First-principles data

Formula	Symmetry	Method	Result
CaAl2Si2O7(OH)2·H2O	Cmcm	r²SCAN + SOC	spin splitting of the valence band 0.00 meV; linear-in-k valence-band spin-splitting parameter 0.00 eV Å; conduction-band spin splitting Δ_c 0.00 meV; spin-splitting strength α in the conduction band 0.00 eV Å
HfAcCsS4	P21/m	r²SCAN+rVV10	⟨V_Bader⟩(Cs) 40.0 Å^3; ⟨V_Bader⟩(Ac) 25.2 Å^3; ⟨V_Bader⟩(Hf) 14.4 Å^3; ⟨V_Bader⟩(S) 36.2 Å^3
RuLa5Te2	Pbam	r²SCAN+rVV10	⟨V_Bader⟩(La) 26.8 Å^3; ⟨V_Bader⟩(Ru) 33.0 Å^3; ⟨V_Bader⟩(Te) 39.1 Å^3
Mn2InGaO6	R3	HSE06 hybrid DFT	theoretical bandgap energy 1.69 eV
In4Pd4Y3	Immm	r2SCAN meta-GGA	ρλ figure of merit along the worst transport axis 23.9 ×10⁻¹⁶ Ω m²
Ir6TiZr5	C2/m	r2SCAN meta-GGA	minimum titanium–iridium bond distance d_min 2.65 Å; minimum zirconium–iridium bond distance d_min 2.69 Å
C16H20Mo6N6NiO22	P-1	r²SCAN+rVV10	⟨V_Bader⟩(Ni) 8.6 Å^3; ⟨V_Bader⟩(Mo) 9.2 Å^3; ⟨V_Bader⟩(C) 10.4 Å^3; ⟨V_Bader⟩(O) 15.2 Å^3; ⟨V_Bader⟩(N) 12.2 Å^3; ⟨V_Bader⟩(H) 4.1 Å^3
Fr2TlYbF6	Fm-3m	HSE06 hybrid DFT	theoretical bandgap energy 4.72 eV
PbCr3B4O12	R32	r²SCAN+U	magnetic polarization J 0.47 T; spin polarization of the density of states at the Fermi level 97 %
C7H12N6	P-1	r²SCAN+rVV10	energy separation ΔE to the next valence band 0.11 eV
AlAu4La	Cmmm	r2SCAN meta-GGA	elastic shear modulus 36.1 GPa; Young's modulus (Y) 98.1 GPa; Poisson's ratio 0.36; density 12.9 g/cc; bulk modulus −V(∂P/∂V) 116 GPa; universal anisotropy 0.18
RbCsGeO2Se	C2/m	r²SCAN+rVV10	electron effective mass at 16° from the normal to the bc plane 0.30 m₀; electron mass parallel to the b-axis 0.49 m₀; electron effective mass along a direction 16° from [001] 0.50 m₀